monoclinic O2Zr (#14), F–H defect pair (F_i–H_i), charge +1, C1 symmetry, local vibrational mode: the highest of 2, mainly a stretch of O-H | HSE06 at r²SCAN's lattice | harmonic wavenumber: 3640 cm-1
gas-phase reaction SeBr → Se + Br | a collision-limit estimate on r²SCAN-D4//PBE0-D3(BJ) (remark: not checked against measurements) | log10 of an upper bound on the high-pressure rate constant in s⁻¹ (200 °C): -11.7 | log10 of an upper bound on the high-pressure rate constant in s⁻¹ (300 °C): -7.1 | log10 of an upper bound on the high-pressure rate constant in s⁻¹ (400 °C): -3.8
amorphous SiO2 with a surface OH concentration of 4.1 per nm², reaction O-H* + O-WCl4* → (O)2WCl3* + HCl (later ligand exchange; following O-H* + WCl5 → O-WCl4* + HCl; the grafted W is bonded to one O and one OH of the surface), slab model with a 1.45 nm² lateral cell | r²SCAN+rVV10 (remark: this method missed its lab check on barriers; a higher saddle may lie on the way; a lower path may exist; one patch of a glass that a learned potential made) | activation barrier: 0.68 eV | reverse barrier (from the adsorbed products): 0.03 eV | overall barrier (largest rise from any state to a later one, desorption included): 1.07 eV
surface reaction BH3(ads) + Cl(ads) → BH2(ads) + HCl(ads) on Mo(110) bearing 5.3 preadsorbed Cl per nm², slab area 1.12 × 10⁻¹⁴ cm² per cell | harmonic transition-state theory on r²SCAN+rVV10//rev-vdW-DF2 (remark: the same calculation in rev-vdW-DF2 missed its lab check on clean surfaces' barriers; the layer rearranges into a higher form than its reference, and a lower one may exist; an adsorbed state may be short-lived) | log10 of the backward rate constant in s⁻¹ (300 °C, per site at unit coverages): 10.3
bulk InP (F-43m) in which 3.12% of the phosphorus sites are occupied by selenium (impurity density 6.1×10²⁰ cm⁻³), neutral dopants in a periodic supercell, lattice constants fixed at the undoped r2SCAN+rVV10 values, without SOC | r2SCAN meta-GGA (remark: the same calculation in HSE06 missed its lab check) | calculated change in the band gap on doping (between the host-like band edges): -0.022 eV
cubic Ir (#225), Ca substituting for Ir at the (111) coherent twin boundary | r2SCAN meta-GGA (remark: this method missed its lab check; the reference site may not be converged) | change in the fault energy per 1% of sites (estimated for a dilute random solution): -9.6 mJ/m²
HCl on the bare InP(110) surface, coverage 0.68 per nm², reacted: split into Cl (on In) and H (on P), 1 Cl-H bond opened | ωB97M-V//r²SCAN+rVV10 (remark: the same calculation in r2SCAN+rVV10 missed its lab check; other products may be lower) | reactive adsorption energy from the gas (negative if exothermic): -1.39 eV
the gas-phase dissociative ionization e⁻ + TaEtCl3 → TaEtCl2 + Cl⁺ + 2 e⁻ | r²SCAN-D4//ωB97X-D3(BJ) (remark: not checked against measurements; a ground state's spin is unsure) | thermochemical threshold energy at 0 K: 17.77 eV
CCHCCHCH(C)O* + O* → CCHCCCH(C)O* + OH* on Ru(10-15) | rev-vdW-DF2 (remark: not checked against measurements) | reaction energy (each species adsorbed separately): 0.48 eV
the gas-phase abstraction MoCl4 + H → MoCl3 + HCl | transition-state theory with Eckart tunneling on PBE0-D3(BJ)//ωB97X-D3(BJ) (remark: not checked against measurements; overstated, as the saddle lies below the reactants) | log10 of the rate constant in cm³ molecule⁻¹ s⁻¹ (100 °C, high-pressure limit): -9.5 | log10 of the rate constant in cm³ molecule⁻¹ s⁻¹ (200 °C, high-pressure limit): -9.7 | log10 of the rate constant in cm³ molecule⁻¹ s⁻¹ (300 °C, high-pressure limit): -9.8 | log10 of the rate constant in cm³ molecule⁻¹ s⁻¹ (400 °C, high-pressure limit): -9.9
bond scission in CH3N(CH2)NH2* to give CH3NCH2* and NH2* on a β-Mo2N(001) slab terminated by Mo and N atoms | RPBE//rev-vdW-DF2 (remark: not checked against measurements) | reaction energy (each species adsorbed separately): -1.83 eV
amorphous InGaZnO4 of low density (5.24 g/cm³), Ga atom (neighbours O at 1.82, 1.83 and 1.86 Å; H at 1.62 Å; nearest metal Ga at 3.06 Å; 1.62 Å from the defect) at an O vacancy holding two H (charge +2; as one H on metal and a hydroxyl; the missing O was bonded to 2 In and 1 Ga; nearest metals Ga at 1.8 Å, In at 2.3 Å, In at 2.4 Å, Ga at 3.2 Å and In at 3.4 Å) | r2SCAN meta-GGA (remark: not checked against measurements; a learned potential made the glass; without the cell's charged background, about 0.2 eV higher per unit of positive charge; with the core hole its sign may differ) | initial-state Ga 1s binding-energy shift (relative to its element's mean in the defect-free film): 0.57 eV | initial-state Ga 1s binding-energy shift (relative to the same atom without the defect): 0.75 eV